{"compound": "Rh₂Ir₃Pt₃ intermetallic", "space_group": "C222, #21", "method": "DFT (r2SCAN)", "mean distance from Ir to its 12 nearest neighbours [Å]": 2.732}
{"compound": "Cr₂CoIrC (chromium cobalt iridium carbide)", "space_group": "C2/m, #12", "method": "DFT-PBEsol", "mean distance from Ir to its 12 nearest neighbours [Å]": 2.629, "mean distance from Co to its 12 nearest neighbours [Å]": 2.621}
{"compound": "Ir₃Rh₂Cu₂ intermetallic", "space_group": "Imm2, #44", "method": "DFT (r2SCAN)", "mean distance from Ir to its 12 nearest neighbours [Å]": 2.666}
{"compound": "W2RuIr", "space_group": "C2/m", "method": "DFT (r2SCAN)", "mean distance from Ir to its 12 nearest neighbours [Å]": 2.764, "mean distance from Ru to its 12 nearest neighbours [Å]": 2.765}
{"compound": "Ru₄IrRhCo₈ intermetallic", "space_group": "Pm, #6", "method": "DFT-PBEsol", "mean distance from Ir to its 12 nearest neighbours [Å]": 2.607, "mean distance from Rh to its 12 nearest neighbours [Å]": 2.610}
{"compound": "IrRh₄Cu₂ intermetallic", "space_group": "Imm2, #44", "method": "DFT (r2SCAN)", "mean distance from Ir to its 12 nearest neighbours [Å]": 2.658}
{"compound": "Cr₂Ir₃Rh₉Pd₂ intermetallic", "space_group": "Fmm2, #42", "method": "DFT (r2SCAN)", "mean distance from Ir to its 12 nearest neighbours [Å]": 2.698}